First-principles data

solid TiBr4, molecular crystal, space group Pa-3, 8 formula units per primitive cell by r2SCAN-D4//rev-vdW-DF2 (remark: the same calculation in rev-vdW-DF2 missed its lab check on differences between like compounds) → static sublimation energy (no vibrations) 55.0 kJ/mol, sublimation enthalpy at 298 K 50.0 kJ/mol, D4 dispersion part of the static sublimation energy 34.9 kJ/mol